First-principles data

SrBiO3 [R-3], (11-20) surface, 9.1 Å film by HSE06 → IP 5.73 eV
CdHgS$_{2}$(11$\bar{2}$0) surface [#160], 6.2-Å-thick slab by LDA → IP 5.67 eV
HgS (mercury sulfide) [#31], (100)-oriented surface, 9.6-Å-thick slab by HSE06 → IP 5.97 eV; vs expt.: HgS (phase not stated): ionisation energy = 5.9 eV (photoelectric threshold)
Hf$_{5}$S$_{7}$Se$_{3}$, atomically thin sheet by r2SCAN → IP 6.31 eV
BaTlAs(11$\bar{2}$0) surface [#156], 11.5-Å-thick slab by PBEsol → IP 3.48 eV
K$_{2}$NaGaAs$_{2}$, (010) thin film, t ≈ 7 Å, outermost K atoms replaced with Rb by HISS → IP 2.12 eV
NiBi$_{2}$F$_{8}$ [#12], atomically thin sheet, 1-layer by r²SCAN+rVV10 (remark: not the ground state) → IP 7.76 eV
Pb$_{4}$SnTe$_{5}$(100) surface [#71], 9.1-Å-thick slab by LDA → IP 4.78 eV
Rb$_{2}$CdZn$_{2}$O$_{4}$(110) surface [#12], 9.8-Å-thick slab by HSE06 → IP 4.82 eV
Al$_{2}$GeO$_{5}$(001) surface [#63], 9.4-Å-thick slab by r2SCAN → IP 8.54 eV
La$_{3}$NPBi(010) surface [#11], 8.6-Å-thick slab by optPBE-vdW → IP 3.25 eV
SrHN(100) surface [#63], 12.9-Å-thick slab by LDA → IP 2.52 eV
Cu2HgSiSe2Te2 [Fmm2], (110) surface, 11.8 Å film by PBEsol → IP 4.99 eV
KCuCl2, (11-20) film, about 10 Å thick (on the ordered crystal's own axes), with Cs for the outermost K by r2SCAN → IP 4.97 eV
LiCaCoH$_{6}$(110) surface [#216], 4.7-Å-thick slab by LAK → IP 5.19 eV
K2TlVSe4 [I-42m], (100) surface, 7.8 Å film by revTPSS → IP 5.57 eV